Simulation summary

Task: estimate the HSE06 result for CsI in Fm-3m.
Answer: theoretical direct band gap 4.89 eV
In the lab, CsI (Pm-3m) shows a band gap of 6.2 eV.

Task: estimate the HSE06 result for CsNa2Pb2Cl7 in I4/mmm.
Answer: theoretical direct band gap 3.05 eV